First-principles data

amorphous InGaZnO4, O atom (bonded to 1 In, 2 Ga and 1 Zn; 2.88 Å from the defect) at an O vacancy holding one H (charge +1; as H on metal; the missing O was bonded to 2 In, 1 Ga and 1 Zn; nearest metals In at 2.0 Å, Zn at 2.1 Å, Ga at 2.2 Å, In at 2.8 Å and Zn at 3.2 Å) by r2SCAN (remark: such values missed their lab check; a learned potential made the glass) → ¹⁷O NMR quadrupolar coupling parameter C_Q -2.75 MHz, ηQ 0.76
non-crystalline Ga-Zn oxide of metal composition Ga:Zn = 2:1, O atom (bonded to 3 Ga; 3.99 Å from the defect) at interstitial H (charge -1; as H on metal; nearest metals Ga at 1.7 Å, Ga at 1.8 Å, Ga at 3.2 Å, Ga at 3.3 Å and Ga at 3.6 Å) by r2SCAN (remark: such values missed their lab check; a learned potential made the glass; usually not the lowest form at this charge; includes a lasting rearrangement of the glass) → ¹⁷O NMR quadrupolar coupling parameter C_Q 4.31 MHz, ηQ 0.29
In-Ga-Zn oxide (amorphous, 5:1:3 metal atomic ratio), O atom (bonded to 2 In and 1 Zn; to 3 In and 1 Zn without the defect; 1.63 Å from the defect) at interstitial H (charge +1; as a hydroxyl; nearest metals Zn at 2.3 Å, In at 2.6 Å, In at 2.7 Å, In at 2.8 Å and In at 2.9 Å) by LAK on r2SCAN geometries (remark: such values missed their lab check; a learned potential made the glass; the sign means little, as η is near 1) → ¹⁷O NMR quadrupolar coupling parameter C_Q 2.93 MHz
In2O3 with an amorphous structure, O atom (bonded to 4 In; 2.99 Å from the defect) at interstitial H (charge +1; as a hydroxyl; nearest metals In at 2.6 Å, In at 2.6 Å, In at 2.9 Å, In at 3.0 Å and In at 3.2 Å) by HSE06 on r2SCAN geometries (remark: such values missed their lab check; a learned potential made the glass) → ¹⁷O NMR quadrupolar coupling parameter C_Q 2.62 MHz